Within RPBE, Zn diffusion along the symmetrical [1-10] tilt boundary (Σ = 3, (112) boundary plane) in face-centred cubic Rh (remark: the same calculation in r2SCAN missed its lab check) is found to have an energy of the segregated solute minus that at its most stable site in bulk Rh of -0.09 eV.